When CrGaO3 in C2/c is calculated with r2SCAN+U, the density ρ is 5.35 g/cc and the ΔE vs. competing phases is 1 meV atom⁻¹.
We ran DFT-r2SCAN on Co3DyFeGa in Cccm and found that its density ρ is 8.86 g/cc and its DOS at E_F is 0.716 per eV per atom.
When Zr2CdAl in P4/mmm is calculated with DFT-r2SCAN, the density ρ is 6.56 g/cc, the ΔE vs. competing phases is 70 meV atom⁻¹, the cohesive energy is 4.30 eV atom⁻¹ and the DOS at E_F is 0.81 per eV per atom.
We ran DFT-r2SCAN on niobium arsenide (NbAs) in I41md and found that its density ρ is 7.92 g/cc, its ΔE vs. competing phases is -107 meV atom⁻¹, its cohesive energy is 5.44 eV atom⁻¹ and its DOS at E_F is 0.06 per eV per atom. When it is measured, the density is 7.93 g/cm³ (tetragonal).
We ran r2SCAN+rVV10 on AgGaS3Zn in Cm and found that its density ρ is 4.56 g/cc, its ΔE vs. competing phases is 22 meV atom⁻¹ and its cohesive energy is 3.57 eV atom⁻¹.
We ran r2SCAN+rVV10 on AsTeZr in Immm and found that its density ρ is 6.84 g/cc, its ΔE vs. competing phases is -12 meV atom⁻¹, its cohesive energy is 4.87 eV atom⁻¹ and its DOS at E_F is 0.11 per eV per atom.
We ran DFT-r2SCAN on In2Mg6N in P4/mmm and found that its density ρ is 3.79 g/cc, its ΔE vs. competing phases is 37 meV atom⁻¹, its cohesive energy is 2.52 eV atom⁻¹ and its DOS at E_F is 0.29 per eV per atom.
We ran r2SCAN+U on Ba7Cu4La16MgO40Pt4 in P1 and found that its density ρ is 7.23 g/cc and its ΔE vs. competing phases is 42 meV atom⁻¹.
We ran DFT-HSE06 on Ba7CaNb4O24V4 in P1 and found that its density ρ is 6.26 g/cc and its ΔE vs. competing phases is 13 meV atom⁻¹.
We ran r2SCAN+rVV10 on chalcopyrite As2BeSi and found that its density ρ is 4.13 g/cc, its ΔE vs. competing phases is -118 meV atom⁻¹ and its cohesive energy is 4.00 eV atom⁻¹.
When CdNZr2 in Cmcm is calculated with DFT-r2SCAN, the density ρ is 7.54 g/cc, the ΔE vs. competing phases is -19 meV atom⁻¹, the cohesive energy is 5.40 eV atom⁻¹ and the DOS at E_F is 0.48 per eV per atom.
When MoNTa in P4/nmm is calculated with r2SCAN+rVV10, the density ρ is 13.14 g/cc, the ΔE vs. competing phases is 12 meV atom⁻¹, the cohesive energy is 7.32 eV atom⁻¹ and the DOS at E_F is 0.23 per eV per atom.
When Al15Ga32O72Sb in P3 is calculated with DFT-r2SCAN, the density ρ is 5.77 g/cc, the ΔE vs. competing phases is 47 meV atom⁻¹ and the cohesive energy is 5.34 eV atom⁻¹.
When Fe2Ge2La in I4/mmm is calculated with DFT-PBEsol, the density ρ is 7.89 g/cc, the ΔE vs. competing phases is -9 meV atom⁻¹ and the DOS at E_F is 0.71 per eV per atom.
When Fe6PbSi in P4/mmm is calculated with DFT-r2SCAN, the density ρ is 9.02 g/cc, the ΔE vs. competing phases is 247 meV atom⁻¹, the cohesive energy is 4.31 eV atom⁻¹ and the DOS at E_F is 0.46 per eV per atom.
We ran DFT-r2SCAN on GaMnNi3 in Cmmm and found that its density ρ is 8.64 g/cc, its ΔE vs. competing phases is 22 meV atom⁻¹, its cohesive energy is 4.31 eV atom⁻¹ and its DOS at E_F is 0.39 per eV per atom.
When NaPdRbSb2 in Cmcm is calculated with r2SCAN+rVV10, the density ρ is 5.05 g/cc, the ΔE vs. competing phases is 48 meV atom⁻¹, the cohesive energy is 2.90 eV atom⁻¹ and the DOS at E_F is 0.21 per eV per atom.
We ran DFT-r2SCAN on TeSeO4 in Ima2 and found that its density ρ is 4.76 g/cc, its ΔE vs. competing phases is -11 meV atom⁻¹ and its cohesive energy is 3.59 eV atom⁻¹. In the lab, TeSeO4 (Cc) shows a density of 4.927 g/cm³ (X-ray diffraction).
We ran r2SCAN+rVV10 on Cu5Au4Al in P-1 and found that its density ρ is 13.40 g/cc, its ΔE vs. competing phases is 10 meV atom⁻¹, its cohesive energy is 4.09 eV atom⁻¹ and its DOS at E_F is 0.28 per eV per atom.
We ran DFT-r2SCAN on O16PtZr7 in P1 and found that its density ρ is 6.41 g/cc, its ΔE vs. competing phases is 42 meV atom⁻¹ and its cohesive energy is 7.10 eV atom⁻¹.
We ran DFT-r2SCAN on As4In2SnZn in I-42m and found that its density ρ is 5.51 g/cc, its ΔE vs. competing phases is 7 meV atom⁻¹ and its cohesive energy is 2.95 eV atom⁻¹.
When CaPd2Si2 in I4/mmm is calculated with DFT-r2SCAN, the density ρ is 5.92 g/cc, the ΔE vs. competing phases is -47 meV atom⁻¹, the cohesive energy is 4.74 eV atom⁻¹ and the DOS at E_F is 0.51 per eV per atom.
When Ba7B4S13 in C2/c is calculated with r2SCAN+rVV10, the density ρ is 3.84 g/cc, the ΔE vs. competing phases is -22 meV atom⁻¹ and the cohesive energy is 5.13 eV atom⁻¹.
We ran DFT-r2SCAN on CuMg11Sr in C2/m and found that its density ρ is 2.29 g/cc, its ΔE vs. competing phases is 30 meV atom⁻¹, its cohesive energy is 1.92 eV atom⁻¹ and its DOS at E_F is 0.48 per eV per atom.